We ran PW6B95-D3(BJ)//ωB97X-D3(BJ) on the gas-phase proton-transfer reaction B(CH3)3 + CH3SH → B(CH3)2(SCH3) + CH4 (remark: the same calculation in ωB97M-V missed its lab check on activation energies) and found that its enthalpy of activation at 298 K (singlet pathway, from separated reactants) is 81.2 kJ/mol.

When an In atom (bonded to 6 O; 2.56 Å from the defect) at interstitial H (charge +1; as a hydroxyl; nearest metals Zn at 2.3 Å, In at 2.6 Å, In at 2.7 Å, In at 2.8 Å and In at 3.0 Å) in non-crystalline In-Zn oxide of metal composition In:Zn = 2:1 is calculated with r2SCAN (remark: not checked against measurements; a learned potential made the glass; without the cell's charged background, about 0.2 eV higher per unit of positive charge; with the core hole its sign may differ), the initial-state ΔBE(In 1s) vs. the In mean in the defect-free film is 0.05 eV and the defect-induced initial-state shift in the In 1s binding energy of the same atom is 0.22 eV.

We ran rev-vdW-DF2//r2SCAN+rVV10 on the etch step (*Ge)(*GeH)2Ge• + CF3I(g) → (*Ge)(*GeH)2GeI + CF3(g) (the dangling bond taking I from CF3I) on hydrogen-terminated germanium (110) with one Ge-H bond per top-layer atom (computational cell spanning 1.36 nm² in the surface plane) (remark: r2SCAN+rVV10 missed its lab check on barriers; no saddle was found; semilocal DFT tends to lower or remove radicals' barriers; the barrier from the intact adsorbed state is unknown) and found that its overall E_a (max. rise from any state to a later one, incl. desorption) is 0.20 eV.

We ran RPBE on rescaled r2SCAN geometries on an unsupported (111) film with a thickness of 0.49 nm, made of cubic Nb3Al (triniobium aluminide) [Pm-3n, No. 223] (7 atomic layers, Al-terminated on both sides, T = 300 K, transport along [1-21]) (remark: not checked against measurements; very sensitive to the Fermi level) and found that its G_ball/W is 2.67 G₀/nm, its ballistic conductance per unit cross-sectional area is 0.420 ×10¹⁵ S/m², its area-normalized ballistic conductance relative to bulk is 0.420 and its electrical conductivity normalized to the bulk value for the same constant relaxation time is 0.378.

We ran PBEsol on HSE06 geometries on the B_{Ga}–O_{As} center in ZB gallium arsenide (charge 0, spin 1/2, about C3v symmetry, nucleus: Ga with 4 As at 2.45 to 2.46 Å, 6.51 Å from the atom with the most spin, mean of 3 alike) (remark: this charge is never the stable one; the isotropic part lacks core polarization) and found that its isotropic hf interaction constant a of ⁶⁹Ga is 25.5 MHz and its axial hyperfine coupling constant b of ⁶⁹Ga (with A∥ = a + 2b) is 0.55 MHz.

When N2 adsorbed on GaN(0001), with OH on three in four of the top Ga atoms and H2O on the rest (coverage 0.95 per nm², intact) is calculated with ωB97M-V//r2SCAN+rVV10 (remark: not checked against measurements; the slab has an unscreened polarization field; the surface is metastable, as it has a lower form), the energy of adsorption, negative when adsorption is favorable is -0.12 eV.

We ran ωB97M-V//r2SCAN+rVV10 on the ligand transfer F* + SiCl4 → Cl* + SiFCl3, which hands Cl to a top Al atom (originally bonded to 5 F; already with 1 Cl in place of as many F) on α-AlF3(01-12) at its fivefold site (1.92 nm² cell) (remark: r2SCAN+rVV10 missed its lab check on barriers; other bonds change too; the barrier may be largely the molecule's release from another site) and found that its E(TS) − E(adsorbed state) is 0.47 eV, its E_TS − E_separated reactants is -0.22 eV and its activation energy of the reverse reaction, measured from the adsorbed products is 0.16 eV.

We ran r2SCAN ΔSCF on r2SCAN+rVV10 geometries on a C atom (bonded to 3 H and Si; one of 5 alike) of intact adsorbed SiMe3(NHSiMe3) on fluorinated monoclinic HfO2(001) surface with 7.6 bridging F atoms per nm² (0.95 nm⁻² coverage) (remark: its lab check passed, but had no case like this; one of several forms of this termination; the surface is metastable, as it has a lower form) and found that its C 1s BE (vs. E_vac of the adsorbate-free surface, one-point calibration to experiment) is 289.71 eV.